First-principles data

DFT-r2SCAN gives B at the Σ13 (431)[-111] symmetric tilt grain boundary in bcc Mo (one solute atom per 1.01 nm²) (remark: only its sign was checked against measurements) a change in Griffith work of interfacial separation per solute atom (Rice-Wang, negative if embrittling), solute kept at the site where cleavage finds it of 0.58 eV and a change in work of separation per area, solute retained at the site exposed by cleavage of 0.09 J/m^2.